First-principles data

film of a-Ge₀.₉Si₀.₁O₁.₇₁N₀.₁₉ on GaN
functional: DFT-r2SCAN
remark: a learned potential made the glass
density ρ of the insulating film: 3.584 g/cm3
optical permittivity of the dielectric: 2.746